Simulation summary

Q: What does LAK on r²SCAN geometries give for a metal with a share of the trapped electrons at interstitial H (charge -1; with two electrons trapped on metals) in amorphous ternary oxide containing indium and zinc in a mole ratio of 1 to 2 (remark: such values missed their lab check, which had only other elements; a learned potential made the glass; most sites may ionize in a larger cell; most sites include a lasting rearrangement of the glass; most sites are probably less stable than at charge +1)?
A: The ¹¹⁵In NMR quadrupolar coupling magnitude abs(C_Q), averaged over the 4 sites with 5 In–O bonds each is 149 MHz.

Q: What does LAK on r²SCAN geometries give for a metal with a share of the trapped electrons at interstitial H (charge -1; with two electrons trapped on metals) in a-InGaZnO₄ model prepared by cooling at 3 K/ps (remark: such values missed their lab check, which had only other elements; a learned potential made the glass; most sites may ionize in a larger cell; some sites aren't minima in HSE06; most sites include a lasting rearrangement of the glass; most sites are probably less stable than at charge +1)?
A: The ¹¹⁵In NMR quadrupolar coupling magnitude abs(C_Q), averaged over the 7 sites with 5 In–O bonds each is 224 MHz.

Task: estimate the DFT (r2SCAN) result for a metal with a share of the trapped electrons at an O vacancy (charge 0) in amorphous phase of In-Ga-Zn-O with 2:3:1 cation stoichiometry (remark: such values missed their lab check, which had only other elements; a learned potential made the glass; some sites may ionize in a larger cell; some sites include a lasting rearrangement of the glass).
Answer: ¹¹⁵In C_Q magnitude (mean of 26 In sites) 247 MHz, smallest ¹¹⁵In NMR quadrupolar coupling magnitude C_Q among 26 sites where the atom in question is indium 92 MHz, max. absolute ¹¹⁵In QCC (C_Q, 26 In sites) 422 MHz, 1σ dispersion in the magnitude of C_Q (e²qQ/h) for ¹¹⁵In over 26 indium sites 82 MHz, ¹¹⁵In NMR quadrupolar coupling magnitude abs(C_Q), averaged over the 8 sites with 3 In–O bonds each 296 MHz and ¹¹⁵In NMR quadrupolar coupling magnitude abs(C_Q), averaged over the 13 sites with 4 In–O bonds each 232 MHz

Task: estimate the HSE06 on r²SCAN geometries result for a metal with a share of the trapped electrons at interstitial H (charge -1; with two electrons trapped on metals) in amorphous phase of In-Ga-Zn-O with 5:1:3 cation stoichiometry (remark: such values missed their lab check, which had only other elements; a learned potential made the glass; most sites may ionize in a larger cell; some sites aren't minima in HSE06; most sites include a lasting rearrangement of the glass; most sites are probably less stable than at charge +1).
Answer: ¹¹⁵In C_Q magnitude (mean of 32 In sites) 250 MHz, smallest ¹¹⁵In NMR quadrupolar coupling magnitude C_Q among 32 sites where the atom in question is indium 77 MHz, max. absolute ¹¹⁵In QCC (C_Q, 32 In sites) 453 MHz, 1σ dispersion in the magnitude of C_Q (e²qQ/h) for ¹¹⁵In over 32 indium sites 88 MHz, ¹¹⁵In NMR quadrupolar coupling magnitude abs(C_Q), averaged over the 8 sites with 3 In–O bonds each 333 MHz and ¹¹⁵In NMR quadrupolar coupling magnitude abs(C_Q), averaged over the 17 sites with 4 In–O bonds each 225 MHz

Q: What does LAK on r²SCAN geometries give for a metal with a share of the trapped electrons at interstitial H (charge -1; with two electrons trapped on metals) in amorphous phase of In-Ga-Zn-O with 1:4:1 cation stoichiometry (remark: such values missed their lab check, which had only other elements; a learned potential made the glass; some sites may ionize in a larger cell; some sites aren't minima in HSE06; most sites include a lasting rearrangement of the glass; most sites are probably less stable than at charge +1)?
A: The ¹¹⁵In NMR quadrupolar coupling magnitude abs(C_Q), averaged over the 8 sites with 5 In–O bonds each is 258 MHz.